We ran r2SCAN on trigonal ordered Sn0.0625Ge0.75Si0.1875 in #156 (-1.5% isotropic strain within the (0001) plane) and found that its strain perpendicular to the (0001) plane is 0.644 %. We ran HSE06 on trigonal ordered Cd0.5Zn0.5S0.5Se0.5 in #156 (-1.6% isotropic strain within the (0001) plane) and found that its strain perpendicular to the (0001) plane is 1.151 %. We ran HSE06 on ScGa2Al2N5 in R3m (+1% biaxial strain in the (0001) plane) and found that its strain perpendicular to the (0001) plane is -0.450 %. When rhombohedral WIn6O12 in #148 (-3% isotropic strain within the (0001) plane) is calculated with r2SCAN, the strain perpendicular to the (0001) plane is 2.912 %. When hexagonal CoVGe in #194 (-0.8% isotropic strain within the (0001) plane) is calculated with r2SCAN, the strain perpendicular to the (0001) plane is 0.721 %. When hexagonal barium nickelate (BaNiO3) in #186 (+1% isotropic strain within the (0001) plane) is calculated with PBEsol, the strain perpendicular to the (0001) plane is -0.253 %. We ran r²SCAN+D3(BJ) on trigonal SnAl2ZnO6 in #164 (+2.4% isotropic strain within the (0001) plane) and found that its strain perpendicular to the (0001) plane is -4.483 %. We ran r²SCAN+D3(BJ) on HfTi2Te6 in P-31m (-3% biaxial strain in the (0001) plane) and found that its strain perpendicular to the (0001) plane is 2.800 %. We ran HSE06 on trigonal SrBa2As2 in #164 (-1.5% isotropic strain within the (0001) plane) and found that its strain perpendicular to the (0001) plane is 2.221 %. We ran HSE06 on ZnO in P3m1 (-2.4% biaxial strain in the (0001) plane) and found that its strain perpendicular to the (0001) plane is 2.019 %. We ran r2SCAN on trigonal ordered Ba0.5Sr0.5AgP in #164 (-2.4% isotropic strain within the (0001) plane) and found that its strain perpendicular to the (0001) plane is 1.740 %. We ran r2SCAN on rhombohedral RuSc2PbO6 in #146 (+1% isotropic strain within the (0001) plane) and found that its strain perpendicular to the (0001) plane is -1.102 %. We ran r²SCAN+D3(BJ) on trigonal PtZrHfS6 in #156 (+2.25% isotropic strain within the (0001) plane) and found that its strain perpendicular to the (0001) plane is -1.546 %. We ran r2SCAN on rhombohedral InK2CsCl6 in #146 (-2% isotropic strain within the (0001) plane) and found that its strain perpendicular to the (0001) plane is 2.713 %. When AlTe in R-3m (+1.5% biaxial strain in the (0001) plane) is calculated with r²SCAN+D3(BJ), the strain perpendicular to the (0001) plane is -0.883 %. When trigonal GeSi2 in #164 (-3% isotropic strain within the (0001) plane) is calculated with r2SCAN, the strain perpendicular to the (0001) plane is 1.216 %. We ran HSE06 on MgZn4Se3Te2 in R3m (+1% biaxial strain in the (0001) plane) and found that its strain perpendicular to the (0001) plane is -0.604 %. When rhombohedral ordered ZnS0.5Se0.5 in #160 (+2% isotropic strain within the (0001) plane) is calculated with r2SCAN, the strain perpendicular to the (0001) plane is -1.211 %. We ran r²SCAN+D3(BJ) on trigonal ordered Hf0.5Zr0.5S1.5Te0.5 in #156 (-0.75% isotropic strain within the (0001) plane) and found that its strain perpendicular to the (0001) plane is 0.339 %. We ran r2SCAN on InAl2NAs2 in P3m1 (-1% biaxial strain in the (0001) plane) and found that its strain perpendicular to the (0001) plane is 0.502 %. When trigonal ordered Hf0.5Zr0.5S0.75Se1.25 in #156 (+1.5% isotropic strain within the (0001) plane) is calculated with r²SCAN+D3(BJ), the strain perpendicular to the (0001) plane is -0.701 %. When ferroelectric LiNbO3 in R3c (-1% biaxial strain in the (0001) plane) is calculated with r2SCAN, the strain perpendicular to the (0001) plane is 0.584 %. We ran r²SCAN+rVV10 on trigonal NbZrHfTe6 in #156 (-1.6% isotropic strain within the (0001) plane) and found that its strain perpendicular to the (0001) plane is 0.992 %. When trigonal RuPbTeO6 in #149 (+1% isotropic strain within the (0001) plane) is calculated with HSE06, the strain perpendicular to the (0001) plane is -1.064 %.